## SrCu6As4 in I4/mmm
DFT-r2SCAN results
real part of the dielectric constant at a wavelength of 633 nm: -0.35
imaginary part of the dielectric function at 633 nm: 9.4

## monoclinic C13H10BF2N3 in Cc, No. 9
r2SCAN+rVV10 shifted to the HSE06 gap results
long-wavelength refractive index: 2.04
clamped-ion dielectric permittivity ε(∞): 4.16
n(589 nm): 2.58
optical anisotropy Δn in the long-wavelength limit: 0.691
birefringence at a wavelength of 589 nm: 1.347
photon energy at which the direct absorption coefficient reaches 1 μm⁻¹: 2.38 eV

## tetragonal ordered Mg2.5Zn0.5In2 in P4/mmm, No. 123
DFT-r2SCAN results
volume per atom: 21.6 Å³/atom

## Ca3Pd9GeB2 in P-3m1
DFT-r2SCAN results
mean Ca Bader volume: 13.2 Å3
mean Pd Bader volume: 20.5 Å3
mean Ge Bader volume: 17.5 Å3
mean B Bader volume: 6.6 Å3